DFT results

compound	system	method	remark	result
oxidation of the Si–Si bond in the silicon cluster model Si(OH)3-SiH3 by ClO⁻ in aqueous solution	3 further explicit waters, etchant at 1 mol/L, one-step oxidation	ωB97M-V/C-PCM//B3LYP-D4	this method missed its lab check	Gibbs energy of the reactant complex relative to the separated reactants (25 °C) 3.2 kJ/mol; Gibbs energy of the transition state relative to the separated reactants (2 Si-O bonds form, Si-Si breaks and O-Cl breaks, 25 °C) 34.5 kJ/mol; Gibbs energy of the product complex relative to the separated reactants (25 °C) -536.4 kJ/mol
Si-Si cleavage by F⁻(aq) in SiGe modeled as the SiH(GeH3)2-SiH3 cluster	3 further explicit waters, etchant at 1 mol/L, associative path	r2SCAN-D4/SMD//B3LYP-D4	this method missed its lab check	Gibbs energy of the reactant complex relative to the separated reactants (25 °C) 36.7 kJ/mol; Gibbs energy of the first intermediate relative to the separated reactants (adduct, 25 °C) 50.0 kJ/mol; Gibbs energy of the second intermediate relative to the separated reactants (with the bond broken and a new group on the center, 25 °C) 109.2 kJ/mol; Gibbs energy of the third transition state relative to the separated reactants (Si-O forms and H transfer, 25 °C) 112.6 kJ/mol; Gibbs energy of the product complex relative to the separated reactants (25 °C) -14.3 kJ/mol
aqueous oxidation of the Si-H bond of Si-H at a corner of a ten-atom cage cut from silicon and capped with H, as on a (111) face (a cluster model of silicon) by H2O2	3 further explicit waters, etchant at 1 mol/L, multistep oxidation	LC-ωPBE-D3(BJ)/SMD//B3LYP-D4	this method missed its lab check	Gibbs energy of the reactant complex relative to the separated reactants (25 °C) 26.4 kJ/mol; Gibbs energy of the intermediate relative to the separated reactants (adduct, 25 °C) 112.9 kJ/mol; Gibbs energy of the second transition state relative to the separated reactants (H-O forms, Si-H breaks and O-O breaks, 25 °C) 167.7 kJ/mol; Gibbs energy of the product complex relative to the separated reactants (25 °C) -380.8 kJ/mol
aqueous Si-O scission with the HF/H3O⁺ pair as the etchant (Si(OSiH3)3-OH cluster for SiO2)	3 further explicit waters, etchant at 1 mol/L, its parts already together, associative path	ωB97M-V/SMD//B3LYP-D4	this method missed its lab check	Gibbs energy of the reactant complex relative to the separated reactants (25 °C) 25.3 kJ/mol; Gibbs energy of the first transition state relative to the separated reactants (Si-F forms and 2 H transfers, 25 °C) 71.9 kJ/mol; Gibbs energy of the first intermediate relative to the separated reactants (adduct, 25 °C) 50.3 kJ/mol; Gibbs energy of the second intermediate relative to the separated reactants (adduct, 25 °C) 32.1 kJ/mol; Gibbs energy of the third transition state relative to the separated reactants (Si-O breaks, 25 °C) 40.7 kJ/mol; Gibbs energy of the product complex relative to the separated reactants (25 °C) 4.8 kJ/mol
hydrolysis of the Al–O bond in the Al2O3 cluster model Al(OH)2(H2O)-OAl(OH)2(H2O) by H2O in aqueous solution	3 further explicit waters, in pure water, hydrolysis	ωB97M-V/SMD//B3LYP-D4	this method missed its lab check; includes the metal's uptake of water; the metal may hold too few waters; forms with a further bridge, which can be much lower, were left out	Gibbs energy of the reactant complex relative to the separated reactants (25 °C) -12.4 kJ/mol; Gibbs energy of the transition state relative to the separated reactants (Al-O breaks, 25 °C) 24.2 kJ/mol; Gibbs energy of the product complex relative to the separated reactants (25 °C) 3.7 kJ/mol
aqueous Si-O bond rupture in the Si(NHSiH3)2(OH)-OSiH3 cluster model of Si oxynitride with HF and H3O⁺ as co-reactants	3 further explicit waters, etchant at 1 mol/L, its parts already together, associative path	LC-ωPBE-D3(BJ)/SMD//B3LYP-D4	this method missed its lab check	Gibbs energy of the reactant complex relative to the separated reactants (25 °C) 14.9 kJ/mol; Gibbs energy of the first transition state relative to the separated reactants (Si-F forms and H transfer, 25 °C) 34.4 kJ/mol; Gibbs energy of the first intermediate relative to the separated reactants (adduct, 25 °C) -16.5 kJ/mol; Gibbs energy of the second transition state relative to the separated reactants (H transfer, 25 °C) -1.0 kJ/mol; Gibbs energy of the second intermediate relative to the separated reactants (adduct, 25 °C) -30.3 kJ/mol; Gibbs energy of the third transition state relative to the separated reactants (Si-O forms, 25 °C) -5.6 kJ/mol
cleavage of the Ga–Sb bond by HCl in water for the Ga(OH)2(H2O)-SbH2 cluster model of GaSb	3 further explicit waters, etchant at 1 mol/L, its parts already together, a path on which the metal first binds the new group	ωB97M-V/SMD//B3LYP-D4	this method missed its lab check; includes the metal's uptake of water; the metal may hold too few waters	Gibbs energy of the reactant complex relative to the separated reactants (25 °C) -33.1 kJ/mol; Gibbs energy of the first transition state relative to the separated reactants (Ga-Cl forms, 25 °C) -14.8 kJ/mol; Gibbs energy of the first intermediate relative to the separated reactants (with the bond whole and a new group other than water on the metal, 25 °C) -51.5 kJ/mol; Gibbs energy of the second transition state relative to the separated reactants (2 H transfers, 25 °C) 49.6 kJ/mol; Gibbs energy of the second intermediate relative to the separated reactants (with the bond whole and a new group other than water on the metal, 25 °C) 9.2 kJ/mol; Gibbs energy of the third transition state relative to the separated reactants (Ga-O forms and Ga-Sb breaks, 25 °C) 16.1 kJ/mol
the aqueous oxidation of the Si-Si bond of SiH2(OH)-SiH(SiH3)2 (a cluster model of silicon) by H2O2	3 further explicit waters, etchant at 1 mol/L, multistep oxidation	ωB97M-V/C-PCM//B3LYP-D4	this method missed its lab check	Gibbs energy of the reactant complex relative to the separated reactants (25 °C) 30.1 kJ/mol; Gibbs energy of the first intermediate relative to the separated reactants (adduct, 25 °C) 77.0 kJ/mol; Gibbs energy of the second transition state relative to the separated reactants (2 H transfers, 25 °C) 79.0 kJ/mol; Gibbs energy of the second intermediate relative to the separated reactants (adduct, 25 °C) 39.4 kJ/mol; Gibbs energy of the third transition state relative to the separated reactants (Si-O forms, Si-Si breaks, O-O breaks and H transfer, 25 °C) 90.8 kJ/mol; Gibbs energy of the product complex relative to the separated reactants (25 °C) -498.7 kJ/mol
aqueous cleavage of the Ge-H bond of GeH(GeH3)2-H (a cluster model of germanium) by HF2⁻ with NH4⁺	3 further explicit waters, etchant at 1 mol/L, its parts already together, direct path with no adduct	LC-ωPBE-D3(BJ)/SMD//B3LYP-D4	this method missed its lab check	Gibbs energy of the reactant complex relative to the separated reactants (25 °C) 21.1 kJ/mol; Gibbs energy of the transition state relative to the separated reactants (2 Ge-F bonds form, Ge-H breaks and H transfer, 25 °C) 134.2 kJ/mol; Gibbs energy of the product complex relative to the separated reactants (25 °C) 28.5 kJ/mol
rupture of the Si–N linkage of the Si(OH)2-NH moiety in a ring-shaped silicon nitride model cluster, Si(OH)2NH(SiH2NH)2, by the OH⁻ ion in water	3 further explicit waters, etchant at 1 mol/L, associative path	ωB97M-V/C-PCM//B3LYP-D4	this method missed its lab check	Gibbs energy of the reactant complex relative to the separated reactants (25 °C) 0.5 kJ/mol; Gibbs energy of the first transition state relative to the separated reactants (Si-O forms, 25 °C) 43.6 kJ/mol; Gibbs energy of the intermediate relative to the separated reactants (adduct, 25 °C) 24.3 kJ/mol; Gibbs energy of the second transition state relative to the separated reactants (Si-N breaks and 2 H transfers, 25 °C) 50.0 kJ/mol; Gibbs energy of the product complex relative to the separated reactants (25 °C) -45.8 kJ/mol
oxidative attack of H2O2 together with HCl on the Si–Si bond of the silicon model cluster Si(SiH3)2(OH)-SiH3 in water	3 further explicit waters, etchant at 1 mol/L, its parts already together, multistep oxidation	ωB97M-V/SMD//B3LYP-D4	this method missed its lab check	Gibbs energy of the reactant complex relative to the separated reactants (25 °C) 20.1 kJ/mol; Gibbs energy of the first transition state relative to the separated reactants (Si-O forms and H transfer, 25 °C) 102.7 kJ/mol; Gibbs energy of the intermediate relative to the separated reactants (adduct, 25 °C) 97.4 kJ/mol; Gibbs energy of the second transition state relative to the separated reactants (Si-O forms, Si-Si breaks, O-O breaks and 2 H transfers, 25 °C) 115.7 kJ/mol; Gibbs energy of the product complex relative to the separated reactants (25 °C) -511.5 kJ/mol
oxidation of the Si–Si bond in the silicon cluster model Si(OH)3-SiH3 by HO2⁻ in aqueous solution	1 further explicit water, etchant at 1 mol/L, multistep oxidation	LC-ωPBE-D3(BJ)/SMD//B3LYP-D4	this method missed its lab check; with so few waters the separated reactants lie too high, so the etchant seems too reactive	Gibbs energy of the reactant complex relative to the separated reactants (25 °C) -9.1 kJ/mol; Gibbs energy of the first transition state relative to the separated reactants (Si-O forms, 25 °C) 11.9 kJ/mol; Gibbs energy of the intermediate relative to the separated reactants (adduct, 25 °C) 1.2 kJ/mol; Gibbs energy of the second transition state relative to the separated reactants (Si-O forms, Si-Si breaks, O-O breaks and H transfer, 25 °C) 42.0 kJ/mol; Gibbs energy of the product complex relative to the separated reactants (25 °C) -543.4 kJ/mol
Si–N bond-breaking step in wet etching of silicon nitride by aqueous HF (Si(OH)-NH at one corner of a Si4(NH)6 cage cluster, H at the others)	3 further explicit waters, etchant at 1 mol/L, associative path	ωB97M-V/SMD//B3LYP-D4	this method missed its lab check	Gibbs energy of the reactant complex relative to the separated reactants (25 °C) -3.2 kJ/mol; Gibbs energy of the first transition state relative to the separated reactants (Si-F forms, 25 °C) 11.7 kJ/mol; Gibbs energy of the intermediate relative to the separated reactants (adduct, 25 °C) -46.3 kJ/mol; Gibbs energy of the second transition state relative to the separated reactants (Si-N breaks, 25 °C) -44.1 kJ/mol; Gibbs energy of the product complex relative to the separated reactants (25 °C) -109.6 kJ/mol
the aqueous cleavage of the Hf-O bond of Hf(OH)3-OHf(OH)3 (a cluster model of HfO2) by acetic acid	3 further explicit waters, etchant at 1 mol/L, a path on which the metal first binds the new group	r2SCAN-D4/SMD//B3LYP-D4	this method missed its lab check; includes the metal's uptake of water; the metal may hold too few waters; forms with a further bridge, which can be much lower, were left out	Gibbs energy of the reactant complex relative to the separated reactants (25 °C) -85.2 kJ/mol; Gibbs energy of the first transition state relative to the separated reactants (Hf-O forms, 25 °C) -69.0 kJ/mol; Gibbs energy of the first intermediate relative to the separated reactants (with the bond whole and a new group other than water on the metal, 25 °C) -130.7 kJ/mol; Gibbs energy of the second intermediate relative to the separated reactants (with the bond whole and a new group other than water on the metal, 25 °C) -94.9 kJ/mol; Gibbs energy of the third transition state relative to the separated reactants (Hf-O breaks, 25 °C) -83.7 kJ/mol; Gibbs energy of the product complex relative to the separated reactants (25 °C) -88.8 kJ/mol
the aqueous cleavage of the Al-O bond of [Al(OH)3-OSi(OH)3]⁻ (a cluster model of a silicate of Al) by acid hydrolysis with H3O⁺	3 further explicit waters, etchant at 1 mol/L, hydrolysis	LC-ωPBE-D3(BJ)/SMD//B3LYP-D4	this method missed its lab check; includes the metal's uptake of water; the metal may hold too few waters; forms with a further bridge, which can be much lower, were left out	Gibbs energy of the reactant complex relative to the separated reactants (25 °C) -18.7 kJ/mol; Gibbs energy of the transition state relative to the separated reactants (Al-O breaks, 25 °C) 26.4 kJ/mol; Gibbs energy of the product complex relative to the separated reactants (25 °C) 4.9 kJ/mol
aqueous oxidation of the Si-Si bond of Si(SiH3)(OH)2-SiH3 (a cluster model of silicon) by H2O2 with H3O⁺	3 further explicit waters, etchant at 1 mol/L, its parts already together, multistep oxidation	ωB97M-V/SMD//B3LYP-D4	this method missed its lab check	Gibbs energy of the reactant complex relative to the separated reactants (25 °C) 8.1 kJ/mol; Gibbs energy of the intermediate relative to the separated reactants (adduct, 25 °C) 51.4 kJ/mol; Gibbs energy of the second transition state relative to the separated reactants (Si-O forms, Si-Si breaks, O-O breaks and 3 H transfers, 25 °C) 90.6 kJ/mol; Gibbs energy of the product complex relative to the separated reactants (25 °C) -539.1 kJ/mol